{"formula": "amorphous InGaZnO4", "case": "Ga atom (bonded to 5 O; 3.84 Å from the defect) at an O vacancy holding one H (charge +1; as H on metal; the missing O was bonded to 3 In and 1 Zn; nearest metals Zn at 1.8 Å, In at 2.1 Å, In at 2.4 Å, In at 2.5 Å and Ga at 3.6 Å)", "xc": "r²SCAN", "remark": "not checked against measurements; a learned potential made the glass; without the cell's charged background, about 0.2 eV higher per unit of positive charge; with the core hole its sign may differ", "initial-state ΔBE(Ga 1s) vs. the Ga mean in the defect-free film [eV]": 0.27, "ΔEB(Ga 1s, initial state) with respect to the same site in the defect-free cell [eV]": 0.24}